Calculated properties

Compound, Space group, System, Method, Remark, Result
the reaction SiH4* → SiH3* + H* on Co/Si-terminated CoSi(100) precovered with 13.7 Si per nm², -, 1.17 nm² cell, RPBE//rev-vdW-DF2, -, "reverse barrier height, E_b,rev, from products at infinite separation on the surface 2.10 eV; saddle-point energy with respect to the gaseous reactant 1.03 eV"
pristine Ru(0001) slab, -, "band of the antisymmetric C-H stretch of CH3 bonded to N (2 modes per cell) at the reacting site before the step SiMe3* → SiMe2* + Me* (earlier: SiMe3(NMe2) dissociates at its bond to NMe2), lateral cell size 1.0 nm²", r2SCAN+rVV10, such values missed their lab check in r2SCAN+rVV10, intensity-weighted mean harmonic frequency 3012 cm⁻¹; anharmonic frequency (Morse estimate) 2863 cm⁻¹; harmonic frequency of the deuterated isotopologue (D replacing H) 2233 cm⁻¹
zinc-blende GaAs, F-43m, "W on Ga's site, charge +1, spin 1, about Td symmetry, nucleus: Ga with 4 As at 2.45 to 2.49 Å, 4.04 Å from the atom with the most spin, mean of 12 alike", r2SCAN on HSE06 geometries, -, Voronoi atomic spin population ρ 0.024 electrons
C_O-H complex near the a-Al2O3/a-InGa3Zn2O8 interface, -, "1.0 Å deep in a-InGa3Zn2O8, measured from interface 1", HSE06, one site in one model; one charge is only metastable; the glass itself may hold the carrier; the passivant doesn't stay bonded at the defect; a nearby site is lower; a lower state of another sort isn't counted; includes a wider rearrangement of the stack; an unsure charge correction; its depth differs with its charge; this method missed its lab check, thermodynamic transition level ε(+5/+4) relative to the valence band maximum of amorphous InGa3Zn2O8 3.79 eV
the reaction Hf(NH3)Cp2Cl2* → Hf(NH3)Cp2Cl* + Cl* on Hf/N-terminated HfN(100), -, -, harmonic transition-state theory on rev-vdW-DF2, "this method missed its lab check on barriers; no saddle, as the path falls straight to the products", "log₁₀ of the forward rate constant k_f (s⁻¹) at 200 °C 10.3; log₁₀ of the forward rate constant k_f (s⁻¹) at 300 °C 10.8; log₁₀ of the forward rate constant k_f (s⁻¹) at 400 °C 11.2; log10 of the reverse rate coefficient in s⁻¹ per surface site at 300 °C, for unit coverages of the reacting species 5.9"
H interstitial near the interface of SiO2 and Si0.75Ge0.25(001) strained to Si, -, "0.9 Å into the amorphous SiO2 from interface 2, bonded to 1 O at charge +1, bonded to 1 Si at charge -1, Fermi level at the VBM of Si0.75Ge0.25, against H2 molecules", HSE06, one site in one model; its rebonding leaves an atom further out short of a bond; not checked against measurements, E_form(q = 0) 1.36 eV
MoO2I2* dissociation to MoOI2* + O* on CO/Mo(321) with 7.2 CO species/nm², -, simulation cell of 1.11 nm² in the surface plane, harmonic transition-state theory on r2SCAN+rVV10//rev-vdW-DF2, "the same calculation in rev-vdW-DF2 missed its lab check on clean surfaces' barriers; the layer rearranges into a higher form than its reference, and a lower one may exist; it may split as it lands; the saddle has no imaginary mode on a rigid slab; the surface itself rearranges; may be too fast, as any rise to the separated fragments isn't counted", log₁₀ of the forward rate constant k_f (s⁻¹) at 200 °C 10.1; log₁₀ of the forward rate constant k_f (s⁻¹) at 300 °C 10.5; log₁₀ of the forward rate constant k_f (s⁻¹) at 400 °C 10.8
amorphous In-Zn mixed oxide with a molar In-to-Zn ratio of 5:1, -, "O atom (bonded to 2 In and 1 Zn; 2.73 Å from the defect) at interstitial H (charge +1; as a hydroxyl; nearest metals Zn at 2.5 Å, In at 2.6 Å, In at 2.6 Å, In at 3.0 Å and Zn at 3.2 Å)", HSE06 on r2SCAN geometries, such values missed their lab check; a learned potential made the glass, ¹⁷O NMR quadrupolar coupling parameter C_Q 5.38 MHz
AlSb (space group F-43m) doped with 2.7×10²⁰ cm⁻³ O occupying 1.56% of the Sb sublattice, -, "periodic charge-neutral dopants, lattice of the undoped crystal from vdW-corrected r2SCAN (rVV10), site point group 3m, no spin-orbit coupling", r2SCAN, not checked against measurements, supercell magnetic moment per dopant atom 1 μ_B; magnetic moment of the oxygen atom 0.04 μ_B; magnetic moment on the ligands of O 0.16 μ_B
W54Si36C10 in amorphous form, -, "melt-and-quench structure, atoms held fixed", r2SCAN + Kubo-Greenwood on PBEsol geometries, this method missed its lab check on glasses; a learned potential made the glass, residual electrical resistivity ρ_res 206 μΩ-cm
Al_2/ML-MoTe2 (ML = monolayer), -, "lowest-energy structure found, unreacted with the surface", r2SCAN+rVV10, this method missed its lab check, energy gain per atom on clustering of isolated adatoms (positive if clustering is favourable) 0.17 eV; energy to remove one atom from the cluster as an isolated adatom 0.34 eV; ΔE per atom relative to bulk metal 2.13 eV; energy released per atom on forming the adsorbed cluster from free gas-phase atoms (positive if exothermic) 1.61 eV
amorphous Ga-Zn oxide (Ga:Zn = 1:2), -, "Zn atom (bonded to 4 O; 3.68 Å from the defect) at an O vacancy holding two H (charge +2; as one H on metal and a hydroxyl; the missing O was bonded to 1 Ga and 3 Zn; nearest metals Ga at 1.7 Å, Zn at 2.1 Å, Zn at 2.3 Å, Zn at 2.9 Å and Ga at 3.4 Å)", HSE06 on r2SCAN geometries, such values missed their lab check; a learned potential made the glass, ⁶⁷Zn NQCC (C_Q) 29.9 MHz
pristine W(110) slab, -, "gain peak (mostly the antisymmetric C-H stretch of CH3 bonded to C) in the infrared difference spectrum (after less before, reacting groups only, field normal to the surface, 20 cm-1 line width) of the step EtSH → SEt* + H* (EtSH dissociates at a bond to H), lateral cell size 1.1 nm²", r2SCAN+rVV10, not checked against measurements; the product may have lower forms, "per-cell gain in infrared absorption intensity, given as that of one equally tall line 6.2 km/mol"
gaseous LaCl2(SMe), -, name: dichloro(methanethiolato)lanthanum, binary-encounter-Bethe (BEB) theory on G0W0 levels//ωB97X-D3(BJ), not checked against measurements, total electron-impact ionization cross section at 70 eV 19.9 Å²; total electron-impact ionization cross section at 100 eV 18.8 Å²; total electron-impact ionization cross section at 200 eV 14.3 Å²; total electron-impact ionization cross section at 500 eV 8.06 Å²; total electron-impact ionization cross section at 1000 eV 4.80 Å²
rutile germania, P4_2/mnm, "silver substitutional on germanium, N↑ − N↓ equivalent to 0 μB at q = +1 and 1 μB at q = 0, higher-lying local minimum at q = +1", HISS, -, "generalized coordinate change ΔQ, charge states +1/0 1.15 amu^½ Å; maximum ionic displacement between the +1 and 0 charge states 0.12 Å"
amorphous InGaZnO4 slab bearing 6.9 OH per square nanometer of surface, -, "band of the Ga-O stretch of O bonded to Al, Ga and In (mixed with the symmetric In-O stretch of O bonded to Al, Ga and In; one mode per cell) at the reacting site after the step O-H* + O-AlMe2* → (O)2AlMe* + CH4 (earlier: AlMe3 monomer binds at O-H and loses Me as CH4), lateral cell size 1.2 nm²", PBEsol, "not checked against measurements; one small patch, and a learned potential made the glass; another conformer than in r2SCAN+rVV10; the product may have lower forms; rough, from few k-points", in-plane IR intensity per cell (x + y) 69 km/mol